First-principles data

When a two-dimensional TiOI2 monolayer with the NbOI2-type lattice (relaxed from a polar initial structure) is calculated with r²SCAN+rVV10 (remark: not checked against measurements), the vertical distance between the topmost and bottommost atoms is 3.99 Å, the 2D in-plane polarization Pin is 184 pC/m and the metal-ion effective charge averaged over its polar off-centering is 8.6 e.